DFT results

Task: estimate the r2SCAN+U+rVV10 result for iron rhenium oxide (FeRe₂O₈) (C2/m).
Answer: calculated band gap 1.56 eV